## diamond cubic Si, pair made of Zn on a lattice site and Zn on a lattice site, ground-state configuration in each charge state
HSE06 hybrid DFT results
remark: the spin is unsure
transition level above the valence band top at a hydrostatic volume change of -1.5% (0/-1): 0.330 eV
transition level above the valence band top at a hydrostatic volume change of +1.5% (0/-1): 0.328 eV
transition level above the valence band top at -2% biaxial strain in the (001) plane in the most favourable orientation (0/-1): 0.176 eV
transition level above the valence band top at +2% biaxial strain in the (001) plane in the most favourable orientation (0/-1): 0.129 eV
transition level above the valence band top at -1% strain under uniaxial stress along [110] in the most favourable orientation (0/-1): 0.231 eV
transition level above the valence band top at +1% strain under uniaxial stress along [110] in the most favourable orientation (0/-1): 0.247 eV

## 4H-SiC, pair made of an O interstitial and a Sc substitutional on Si, ground-state configuration in each charge state
HSE06 hybrid DFT results
remark: not checked against measurements
transition level above the valence band top at a hydrostatic volume change of -1.5% (0/-1): 1.166 eV
transition level above the valence band top at a hydrostatic volume change of +1.5% (0/-1): 1.150 eV
transition level above the valence band top at -2% biaxial strain in the (001) plane (0/-1): 1.077 eV
transition level above the valence band top at +2% biaxial strain in the (001) plane (0/-1): 1.083 eV
transition level above the valence band top at -1% strain under uniaxial stress along [100] in the most favourable orientation (0/-1): 1.075 eV
transition level above the valence band top at +1% strain under uniaxial stress along [100] in the most favourable orientation (0/-1): 1.118 eV